DFT results

At the r2SCAN+rVV10 level, monoclinic PbUBr6 [C2/c] shows a formation energy from the elements of -1.38 eV/atom.
According to r2SCAN+rVV10, monoclinic Rb2CeAg2S4 [C2/m] has a formation energy from the elements of -1.31 eV/atom.
According to r²SCAN, trigonal Ca2GdO3 [P-3m1] has a formation energy from the elements of -3.11 eV/atom.
At the r²SCAN level, orthorhombic SrCePd2Sn4 [Amm2] shows a formation energy from the elements of -0.74 eV/atom.
At the r2SCAN+rVV10 level, triclinic C26H30I6N4S2 [P-1] shows a formation energy from the elements of -0.06 eV/atom.
According to r²SCAN, trigonal AuRhTeO6 [P-31c] has a formation energy from the elements of -0.65 eV/atom.
According to r²SCAN, Pu3Pd4 [R-3] has a formation energy from the elements of -0.65 eV/atom.
At the r²SCAN level, orthorhombic YPdAs [Pnma] shows a formation energy from the elements of -1.31 eV/atom.